Crystal	Space group	Case	Theory	E_form [eV]
RhMoZrHf	P4mm	neutral molybdenum-on-rhodium antisite defect, relative to the pure elements, supercell of 32 atoms	DFT (PBEsol)	1.89